Computed values

- SnO2, V migration by the interstitial mechanism, rutile, charge +4, unpaired electrons: 1: r²SCAN (remark: this method missed its lab check) diffusion barrier along [0 0 1] 0.66 eV
- erbium rhodium germanide (Er4Rh7Ge6) in Im-3m, #229, neutral rhodium vacancy (V_Rh), 12d (0.25, 0, 0.5), Rh-rich chemical potentials: r²SCAN defect formation energy (no ionic relaxation) 2.25 eV, change in total magnetic moment excluding 4f moments 0.0 μB